Simulation summary

- L12 LuPd3, Ti_Lu defect, doped with 25% titanium: vdW-DF-cx (remark: doubtful) density of states within about 0.4 eV of the Fermi level 0.395 states/eV per atom
- TaWAl6 (space group No. 123): vdW-DF-C09 (remark: doubtful) density of states within about 0.4 eV of the Fermi level 0.369 states/eV per atom
- PtPdCd2 (space group No. 12), Cd_Pt^{0} defect, 36 atoms/cell: DFT-PBE density of states within about 0.4 eV of the Fermi level 0.426 states/eV per atom
- Zr2Rh4AlPb (space group R-3m), Nb substituting for Zr, 1 in 8: DFT-PBEsol density of states within about 0.4 eV of the Fermi level 0.570 states/eV per atom
- Zr3CN2 (space group No. 139): DFT-PBEsol density of states within about 0.4 eV of the Fermi level 0.257 states/eV per atom
- Pt3CuAl4 (space group R3), neutral Cu vacancy, 32-atom cell: AM05 (remark: doubtful) density of states within about 0.4 eV of the Fermi level 0.185 states/eV per atom
- TiMo2ReS8 (space group No. 25): optB88-vdW density of states within about 0.4 eV of the Fermi level 0.442 states/eV per atom
- HfZr2TiN4 (space group P4/mmm), W substituting for Zr, 12.5% W: RPBE density of states within about 0.4 eV of the Fermi level 0.379 states/eV per atom
- Li (space group Cmcm): revPBE density of states within about 0.4 eV of the Fermi level 0.465 states/eV per atom
- tetragonal rutile vanadium dioxide, H_i^{0} defect, 24 atoms/cell: DFT-PBE density of states within about 0.4 eV of the Fermi level 0.472 states/eV per atom, spin polarisation near the Fermi level 83.73 %, net spin moment of the cell 8.998 μB, largest spin moment on one atom 1.206 μB
- GeSiCSn (space group No. 186), Si_Sn^{0} defect, 32 atoms/cell: DFT-PBEsol density of states within about 0.4 eV of the Fermi level 0.114 states/eV per atom
- Sn2Si4C5Ge (space group Cm), B substituting for Si (site 3 of 4), 12.5% B: DFT-PBEsol density of states within about 0.4 eV of the Fermi level 0.079 states/eV per atom
- Co3NiB2 (space group Cmmm): rVV10 density of states within about 0.4 eV of the Fermi level 0.979 states/eV per atom, spin polarisation near the Fermi level -41.02 %, largest spin moment on one atom 0.961 μB
- ScAlAs2 (space group R-3m), S substituting for As, 7.14% S: rSCAN density of states within about 0.4 eV of the Fermi level 0.194 states/eV per atom
- NbMoSSe3 (space group P3m1), Ta substituting for Nb (next to 3 S and 3 Se), 16.7% Ta: GFN1-xTB (tight binding) (remark: doubtful: it relaxed to a cell whose proportions differ from the given one's by over 8%) density of states within about 0.4 eV of the Fermi level 0.509 states/eV per atom
- TaSnSe4 (space group No. 164), Nb_Ta defect, doped with 16.7% niobium: DFT (LDA) (remark: doubtful) density of states within about 0.4 eV of the Fermi level 0.566 states/eV per atom
- Ti2NbN3 (space group No. 71), Vac_Nb^{0} defect, 30 atoms/cell: DFT-PBEsol density of states within about 0.4 eV of the Fermi level 0.401 states/eV per atom
- CsCl-type AlRu: revPBE density of states within about 0.4 eV of the Fermi level 0.756 states/eV per atom
- Si5C (space group C2/m): DFT-r2SCAN density of states within about 0.4 eV of the Fermi level 0.083 states/eV per atom
- TlIn (space group No. 166): WC density of states within about 0.4 eV of the Fermi level 0.504 states/eV per atom
- Pt3PdSi4 (space group No. 6), Co_Pt defect (site 2 of 3), (010) biaxial strain ε∥ = +1.5% (ordered-cell indexing), 16.7% Co: DFT-PBE density of states within about 0.4 eV of the Fermi level 0.261 states/eV per atom
- HfZrTiN3 (space group No. 156): PW91 density of states within about 0.4 eV of the Fermi level 0.349 states/eV per atom
- Cd3S2Se (space group No. 139): DFT-r2SCAN (remark: doubtful: the average over energy may be far from the value at the Fermi level itself, and can even change the other way) density of states within about 0.4 eV of the Fermi level 0.039 states/eV per atom
- Cu4InAu3Sn4 (space group No. 99), Cd_Au defect (site 3 of 3), 1 of 6 replaced: PBE+D3(BJ) density of states within about 0.4 eV of the Fermi level 0.340 states/eV per atom